Computed values

[DFT (r2SCAN)] MnNi2Al5 in I4/mmm: magnetisation μ_0M = 0.30 T, P(E_F) = 2 %